an isolated pair of neutral H and Pd atoms, lowest electronic state found, relative to the separate atoms by scalar-relativistic CCSD(T) (remark: not checked against measurements) => V(r = 1.2 Å) -1.044 eV, V(r = 1.3 Å) -1.921 eV